First-principles data

## dried amorphous SiO2, with strained, exposed Si and 1.4 free OH per nm², C atom (bonded to 2 O and C) of intact adsorbed EtCOOH, coverage 0.69 per nm²
r²SCAN+rVV10 results
remark: one small patch, and a learned potential made the glass; the surface is metastable, as it has a lower form; at best metastable, as a reacted form is lower
shortest bond length C-O: 1.27 Å
longest bond length C-O: 1.28 Å
bond length C-C: 1.48 Å
height above the adsorbate-free surface's top heavy atom: 0.7 Å

## clean (010)-oriented NiSi surface (Pnma convention, b shorter than a and c), C atom (bonded to 2 O, and to Si of the surface) of intact adsorbed CO2, θ = 0.89 nm⁻²
r²SCAN+rVV10 results
remark: the thin slab distorts; the surface is metastable, as it has a lower form
shortest bond length C-O: 1.19 Å
longest bond length C-O: 1.39 Å
bond length C-Si (to the surface): 1.97 Å
height above the adsorbate-free surface's top heavy atom: 1.7 Å

## bare RuAl(110), C atom (bonded to 2 O and C, and to Ru of the surface) of intact adsorbed EtCOOH, coverage 1.00 per nm²
r²SCAN+rVV10 results
shortest bond length C-O: 1.36 Å
longest bond length C-O: 1.45 Å
bond length C-C: 1.51 Å
bond length C-Ru (to the surface): 2.07 Å
height above the adsorbate-free surface's top heavy atom: 2.0 Å

## surface-hydroxylated m-HfO2(-111) (2.3 OH_t and 2.3 OH_br per nm²), C atom (in C5H9O2; bonded to 2 O and C) of reacted tBuCOOH (split into C5H9O2 (on Hf) and H (on O)), θ = 0.76 nm⁻²
r²SCAN+rVV10 results
remark: other products may be lower
shortest bond length C-O: 1.25 Å
longest bond length C-O: 1.28 Å
bond length C-C: 1.52 Å
height above the adsorbate-free surface's top heavy atom: 0.7 Å

## clean Si(100)-p(2×2) surface with asymmetric dimers, C atom (bonded to 2 O, and to Si of the surface) of intact adsorbed CO2, θ = 0.85 nm⁻²
r²SCAN+rVV10 results
shortest bond length C-O: 1.19 Å
longest bond length C-O: 1.38 Å
bond length C-Si (to the surface): 1.99 Å
height above the adsorbate-free surface's top heavy atom: 1.5 Å

## Mo(110), with half a layer of O in threefold hollows (2×1), C atom (bonded to 2 O and C) of intact adsorbed EtCOOH, coverage 0.89 per nm²
r²SCAN+rVV10 results
shortest bond length C-O: 1.26 Å
longest bond length C-O: 1.29 Å
bond length C-C: 1.48 Å
height above the adsorbate-free surface's top heavy atom: 1.9 Å

## NiAl(110) (clean surface), C atom (bonded to 2 O and C, and to Ni of the surface) of intact adsorbed CF3COOH, θ = 1.08 nm⁻²
r²SCAN+rVV10 results
shortest bond length C-O: 1.35 Å
longest bond length C-O: 1.56 Å
bond length C-C: 1.53 Å
bond length C-Ni (to the surface): 1.96 Å
height above the adsorbate-free surface's top heavy atom: 1.7 Å

## bare CoSi2(111), ending in a Si-Co-Si trilayer, C atom (bonded to 2 O and C) of intact adsorbed acetic acid, coverage 0.91 per nm²
r²SCAN+rVV10 results
remark: at best metastable, as a reacted form is lower
shortest bond length C-O: 1.26 Å
longest bond length C-O: 1.28 Å
bond length C-C: 1.48 Å
height above the adsorbate-free surface's top heavy atom: 2.7 Å

## Ir(111) slab with a p(2×2) array of O adatoms in threefold fcc positions (¼ monolayer), C atom (bonded to 2 O and C) of intact adsorbed acetic acid, θ = 0.98 nm⁻²
r²SCAN+rVV10 results
remark: at best metastable, as a reacted form is lower
shortest bond length C-O: 1.24 Å
longest bond length C-O: 1.30 Å
bond length C-C: 1.49 Å
height above the adsorbate-free surface's top heavy atom: 2.0 Å

## clean Rh(111), C atom (bonded to 2 O and C, and to Rh of the surface) of intact adsorbed CF3COOH, θ = 1.01 nm⁻²
r²SCAN+rVV10 results
shortest bond length C-O: 1.32 Å
longest bond length C-O: 1.48 Å
bond length C-C: 1.54 Å
bond length C-Rh (to the surface): 2.06 Å
height above the adsorbate-free surface's top heavy atom: 2.0 Å

## hydroxylated monoclinic ZrO2(-111), with 4.5 bridging OH per nm², C atom (in C5H9O2; bonded to 2 O and C) of reacted tBuCOOH (split into C5H9O2 (on Zr) and H (on O)), coverage 0.75 per nm²
r²SCAN+rVV10 results
remark: other products may be lower
shortest bond length C-O: 1.26 Å
longest bond length C-O: 1.27 Å
bond length C-C: 1.52 Å
height above the adsorbate-free surface's top heavy atom: 1.1 Å

## a-Al2O3 with OH coverage of 7.2 nm⁻², C atom (in a molecule with no bond to the surface; bonded to 2 O and C) of intact adsorbed CF3COOH, θ = 0.90 nm⁻²
r²SCAN+rVV10 results
remark: one small patch, and a learned potential made the glass; the surface is metastable, as it has a lower form; at best metastable, as a reacted form is lower
shortest bond length C-O: 1.22 Å
longest bond length C-O: 1.27 Å
bond length C-C: 1.55 Å
height above the adsorbate-free surface's top heavy atom: 0.1 Å